Within RPBE//r²SCAN+rVV10, the reaction Ga* + 3 F* + 2 NMe3(g) → Ga vacancy + GaF3(NMe3)2(g) at a top Ga atom (originally bonded to 5 F) on fivefold-coordinated site on GaF₃(01-12) (surface area of 2.01 nm² per cell) (remark: not checked against measurements) is found to have an energy change of the overall reaction per etched atom of 0.51 eV.
The reaction Al* + 3 F* + 3 iPrOH(g) → Al(OiPr)3(g) + 3 HF(g) at the added Al atom (originally bonded to 5 F) on α-AlF₃ (01-12) surface with one additional AlF₃ unit on it (surface area of 1.92 nm² per cell) was studied in rev-vdW-DF2//r²SCAN+rVV10 (remark: r2SCAN+rVV10 missed its lab check on which materials etch), where its energy change of the overall reaction per etched atom equals 4.28 eV.
Within rev-vdW-DF2//r²SCAN+rVV10, the reaction Hf* + 4 F* + 2 pyridine(g) → Hf vacancy + HfF4(py)2(g) (py = pyridine) at a top Hf atom (originally bonded to 6 F; already out on the surface, 6.3 Å from its lattice site) on HfO₂(-111) (monoclinic, fluorinated surface, 18.3 F/nm²) (1.31 nm² supercell with the surface rebuilt) (remark: not checked against measurements; the surface has many rebuilt forms, and lower ones may exist; the surface is metastable, as it has a lower form) is found to have an energy change of the overall reaction per etched atom of 0.01 eV.
Within RPBE//r²SCAN+rVV10, the reaction Hf* + 4 F* + 2 Al(CH3)3(g) → Hf vacancy + HfF2(CH3)2(g) + 2 AlF(CH3)2(g) at a top Hf atom (originally bonded to 6 F) on HfF₄ (-111) (surface area of 1.78 nm² per cell) (remark: r2SCAN+rVV10 missed its lab check on which materials etch) is found to have an energy change of the overall reaction per etched atom of 1.59 eV.
Within ωB97M-V//r²SCAN+rVV10, the reaction Hf* + 4 F* + 3 H2(g) → Hf vacancy + HfH3F(g) + 3 HF(g) at a top Hf atom (originally bonded to 6 F) on amorphous HfOF2 (1.39 nm² cell) (remark: r2SCAN+rVV10 missed its lab check on which materials etch; one site of one small amorphous model) is found to have an energy change of the overall reaction per etched atom of 9.60 eV.
Within ωB97M-V//r²SCAN+rVV10, the reaction Sn* + 4 F* + CH3CN(g) → Sn vacancy + SnF4(CH3CN)(g) at a top Sn atom (originally bonded to 6 F) on SnF₄ (001) (surface area of 1.65 nm² per cell) (remark: not checked against measurements) is found to have an energy change of the overall reaction per etched atom of 3.50 eV.